Crystal, Symmetry, Case, expt., Theory, Remark, Result
α-Li3Sb, -, "Va_Li^0 defect (11-fold site), +2.4% biaxial strain in the (0001) plane, 24-atom supercell", "undoped Li3Sb (α, Na3As type, P63/mmc): band gap = 1.0 eV (thermal gap, approximate)", HSE, -, calculated widest gap in the density of states around E_F 1.192 eV; calculated energy separation between the highest filled and lowest empty states 0.000 eV
As2AuIn, C2/m, -, -, r²SCAN, -, E_form -0.17 eV atom⁻¹
In6Sc5Ti, Immm, "(0 0 1) facet, 6.6 Å thick film", -, vdW-DF, -, net magnetization 0.21 μB per atom
IrRh9Ti2, P4/mmm, "Rh_Ir^0 defect, 48-atom supercell", -, HSE, -, density of states within about 0.4 eV of the Fermi energy 0.587 states/eV per atom
In3Lu3Se4Te2, P1, -, -, PET-OMAD-S (machine-learned potential), -, isotropic aggregate V_S 1.406 km s⁻¹; elastic Debye temperature θ_D 153.5 K
Ge2LaMn3, P63/mmc, -, -, PET-OMat-S (machine-learned potential), -, c44 58.90 GPa; Poisson's ratio (Voigt–Reuss–Hill average) 0.280; isotropic aggregate V_P 4.593 km s⁻¹; isotropic aggregate V_S 2.539 km s⁻¹; elastic Debye temperature θ_D 324.6 K
ordered Zn0.4Hg0.6Se0.2Te0.8, C2, -, -, Stillinger-Weber (force field), -, isotropic aggregate V_S 1.574 km s⁻¹; elastic Debye temperature θ_D 168.9 K
CuGe2La2Pd, P-6m2, "Va_Ge^0 defect (next to 3 Pd), 24-atom supercell, referenced to the pure elements", -, SG4, doubtful: it includes the strain energy of another functional's geometry, formation energy E_f 2.93 eV
AlCuPt2, I4/mmm, "Va_Cu^0 defect, 32-atom supercell, referenced to the pure elements", -, GGA-PBEsol, -, formation energy E_f 0.84 eV
AgMnO4, P21/c, "(0 1 0) facet, 12.5 Å thick film", -, HSE12s, -, calculated energy band gap 1.64 eV
Ca2YAu3, C2/m, "Hf substituting for Y, 1 in 4", -, r²SCAN, -, density of states within about 0.4 eV of the Fermi energy 0.551 states/eV per atom
C2MoU, Pnma, "(0 0 1) facet, 11.0 Å thick film", -, r²SCAN+D3(BJ)-ATM, -, surface energy per unit area 3.32 J/m²
Sc2NiAl, P4/mmm, "(110) surface, 9.1 Å film", -, GGA-PBEsol, -, density of states within about 0.2 eV of the Fermi energy 0.824 states/eV per atom
Ba2PtSi, Amm2, "(0 1 0) facet, 7.5 Å thick film", -, HSE, -, density of states within about 0.2 eV of the Fermi energy 0.742 states/eV per atom
Ti2CoGa3, P63/mmc, "(10-10) surface, 4.3 Å film", -, PET-OMat-S (machine-learned potential), -, surface energy per unit area 1.36 J/m²
HfZr2MoC4, R3m, "Ta substituting for Mo, 1 in 4", -, PET-OMat-S (machine-learned potential), -, energy of substitution -1.47 eV